Simulation summary

HSE06 + one-dimensional multiphonon theory run on monoclinic ZrO₂ in P2₁/c, lead on the zirconium site (Pb_Zr), M_tot = 1 μ_B at q = +1, M_tot = 0 μ_B at q = 0 (remark: the host also self-traps holes; from an extrapolated curve; such values missed their lab check badly, and real capture can be far faster) finished: hole capture cross-section σp at room temperature via direct multiphonon emission, defect charge q = 0 before capture = 9.6e-16 cm², hole capture cross-section σp at 150 K via direct multiphonon emission, defect charge q = 0 before capture = 2.1e-16 cm², hole capture cross-section σp at 450 K via direct multiphonon emission, defect charge q = 0 before capture = 2.3e-15 cm², Cp (300 K, direct multiphonon capture, defect charge q = 0 before capture) = 6.2e-09 cm³/s, Ea of the hole-capture cross-section σp(T) around 300 K (initial charge state q = 0) = 0.06 eV
RPBE run on WC in P-6m2, WC-type, (0001)[2-1-10] shear, other stress components relaxed (remark: not checked against measurements; in r2SCAN an instability sets in before the peak) finished: shear strain (engineering) at peak stress = 22.9 %
DFT-PBEsol run on In at the Ru(0001)/β-Si₃N₄(0001) coincidence interface, A = 1.58 nm² per solute, coincidence lattice of 25:3 surface meshes, azimuthal rotation 30°, Si₃N₄ strained by 2.6% and 2.6% (remark: the same calculation in r2SCAN missed its lab check; an idealized interface, with no sites tried inside the Si3N4; the fracture surfaces are metastable; includes a transfer of charge that parted faces wouldn't have) finished: change in Griffith work of interfacial separation per solute atom (Rice-Wang, negative if embrittling), solute on the Si₃N₄ fracture surface = 0.28 eV
RPBE//rev-vdW-DF2 run on bond scission in Ni(PF₃)₄* to give Ni(PF₃)₃* and PF₃* on the NiSi(111) slab terminated by Ni and Si and precovered with silicon at 2.6 atoms/nm², surface cell area 1.54 nm² finished: transition-state energy referenced to the vapor-phase reactant = 1.62 eV
PBEsol on HSE06 geometries run on c-In₂O₃, gallium on the indium site complexed with aluminum on the indium site (Ga_In–Al_In), charge +1, spin 1/2, on the In site with 6 O at a mean 2.18 Å and the In site with 6 O at a mean 2.19 Å, about C1 symmetry, nucleus: In with 6 O at 2.12 to 2.22 Å, 2.22 Å from the atom with the most spin (remark: the isotropic part lacks core polarization) finished: isotropic hyperfine coupling constant a_iso for ¹¹⁵In = -98.6 MHz, b(¹¹⁵In) (A∥ = a + 2b) = -2.24 MHz
TASK on r²SCAN+rVV10 geometries run on Mo-site-doped 2H-MoS₂ (P63/mmc) with an atomic ratio V/(Mo + V) of 4.17% (7.7×10²⁰ cm⁻³), bulk layered host at its undoped r2SCAN+rVV10 lattice constants, regularly spaced neutral dopants, without spin-orbit effects (remark: not checked against measurements) finished: energy of the conduction valley at K relative to the valley between Γ and K (undoped host) = -0.072 eV, change on doping in the energy of the conduction valley at K relative to the valley between Γ and K = -0.014 eV
DFT-r2SCAN run on boundary diffusion of H in fcc Cu along the Σ11 (113)[1-10] symmetric tilt boundary (remark: this method missed its lab check) finished: energy of H in the substitutional position above its ground-state configuration there = 0.80 eV, relative stability of the H interstitial (energy above the lowest-energy H state there) = 0.00 eV
PBEsol on HSE06 geometries run on h-BN in P63/mmc, Al on B's site next to B on N's site, at the measured lattice, charge +3, spin 1/2, about Cs symmetry finished: sum of Al atomic spin populations = 0.11 electrons, sum of B atomic spin populations = 0.65 electrons, sum of N atomic spin populations = 0.24 electrons